First-principles data

r2SCAN+rVV10 run on K3Bi3NpS8 [R-3m, #166] finished: mean Bader charge (K) = 0.82 e, mean Bader charge (Bi) = 1.39 e, mean Bader charge (Np) = 2.02 e, mean Bader charge (S) = -1.08 e
r²SCAN run on YAgZn3 [Cmcm] finished: mean Bader basin volume (Y) = 17.2 Å³, mean Bader basin volume (Ag) = 22.7 Å³, mean Bader basin volume (Zn) = 17.7 Å³